{"compound": "tetragonal ZnLiKS2", "space_group": "I-4m2", "method": "evGW0", "calculated band gap [eV]": 4.60}
{"compound": "orthorhombic KSbTe2", "space_group": "Fdd2", "method": "HSE06 hybrid DFT", "calculated band gap [eV]": 1.36}